Q: What does DFT (PBEsol) give for a CuInP2S6-type AgSbP2Se6 monolayer (nonpolar reference, at the polar phase's lattice) (remark: not checked against measurements)?
A: The energy relative to the polar form is 37.55 meV per 10-atom cell.

Task: estimate the DFT-LDA result for a CuInP2S6-type CuInP2Se6 monolayer (polar mode amplitude set to zero at the polar-phase cell parameters, biaxial strain +2%) (remark: not checked against measurements).
Answer: energy relative to the polar form 87.64 meV per 10-atom cell

Task: estimate the r2SCAN+rVV10 result for a CuInP2S6-type CuBiP2Se6 monolayer (undistorted form, lattice and atoms fully relaxed) (remark: not checked against measurements).
Answer: energy relative to the polar form 106.51 meV per 10-atom cell

Q: What does DFT (PBEsol) give for a CuInP2S6-type monolayer of CuBiP2S6 (in a form with no polar shift, on its own relaxed lattice) (remark: not checked against measurements)?
A: The energy relative to the polar form is 205.75 meV per 10-atom cell.